Q: What does harmonic transition-state theory on rev-vdW-DF2 give for CFO(a) → CF(a) + O(a) on the Rh(111) facet (remark: this method missed its lab check on barriers)?
A: The base-10 logarithm of the forward reaction rate constant in s⁻¹ at 200 °C is -3.1, the base-10 logarithm of the forward reaction rate constant in s⁻¹ at 300 °C is -0.3, the base-10 logarithm of the forward reaction rate constant in s⁻¹ at 400 °C is 1.6 and the lg(k_rev/s⁻¹) at 300 °C, site-normalised, unit coverages is -2.4.

Task: estimate the ωB97M-V//r2SCAN+rVV10 result for CF2(ads) on freestanding ML-MoS2 (intact molecule, surface coverage 0.72 nm^-2) (remark: not checked against measurements).
Answer: energy of adsorption, negative when adsorption is favorable -0.16 eV

Task: estimate the DFT (PBEsol) result for Ag2Na (Fd-3m, cubic) (r2SCAN-relaxed structure).
Answer: ballistic conductance per unit area across the (001) plane 0.548 ×10¹⁵ S/m², ballistic conductance per unit area across the (110) plane 0.540 ×10¹⁵ S/m² and ballistic conductance per unit area across the (111) plane 0.523 ×10¹⁵ S/m²

Q: What does ωB97M-V//ωB97X-D3(BJ) give for gaseous RuO4 (name: ruthenium tetroxide) (remark: not checked against measurements; unsure, as CCSD(T) disagrees)?
A: The VEA is 2.95 eV and the adiabatic electron affinity is 3.34 eV.

Task: estimate the RPBE//rev-vdW-DF2 result for AlH2Cl adsorbed on Al/Co-terminated CoAl(110) (remark: the same calculation in rev-vdW-DF2 missed its lab check on binding energies).
Answer: ΔG_ads (harmonic approximation, 200 °C, 10 Pa) -1.77 eV, ΔG_ads (harmonic approximation, 300 °C, 10 Pa) -1.53 eV and ΔG_ads (harmonic approximation, 400 °C, 10 Pa) -1.29 eV

Q: What does transition-state theory on HSE06-D3(BJ)//r2SCAN+rVV10 give for the reaction MoOF5* + H2 → MoHOF4* + HF on amorphous TiO2 with 4.1 OH per nm², carrying the product of O-H* + MoF6 → O-MoF5* + HF (with that O pulled off the surface in the product's settled form) (1.46 nm² supercell, gas pressure 10 Pa) (remark: not checked against measurements; one patch of a glass that a learned potential made; the precursor's own reaction is doubtful; the reference surface relaxed to a lower form; the surface rearranged as it relaxed)?
A: The log10 of the back-reaction rate constant in s⁻¹ at 250 °C is 7.8 and the lg of the reactive collision probability at the surface at 250 °C is -17.8.

Q: What does r2SCAN with a full core hole give for an O atom (neighbours Ga at 1.85 Å (which has 4 O), Ga at 1.90 Å (4 O), In at 2.16 Å (6 O)) in amorphous InGaZnO4 of low density (5.53 g/cm³) (defect-free, quenched sample 2, 1 eV broadening, energy scale calibrated to ZnO's measured peak) (remark: such values missed their lab check; a learned potential made the glass)?
A: The O K-edge onset energy (σ = 0.25 Mb) is 532.62 eV, the O K-edge XAS centroid (528–548 eV) is 538.51 eV, the position of the 1st of 3 absorption peaks at the O K edge is 534.8 eV, the O K-edge NEXAFS peak energy (2nd peak out of 3) is 536.6 eV and the energy of the 3rd of 3 peaks in the O K-edge XAS spectrum is 544.9 eV.

Task: estimate the r2SCAN meta-GGA result for Si substituting for Co at the coincidence interface of Si-terminated CoSi2(111) with β-Si3N4(0001) (lowest-energy site, 1 antisite per 0.49 nm², 4:1 surface-cell coincidence, twist 0°, Si3N4 strain -1.2% and -1.2%) (remark: an idealized interface, with no sites tried inside the Si3N4).
Answer: d_min(Si-Si) from the antisite atom 2.44 angstrom, nearest-neighbor Si-N distance from the antisite atom 3.34 angstrom, QTAIM charge of the Si antisite atom -0.44 e and Voronoi volume of the Si antisite 14.9 Å3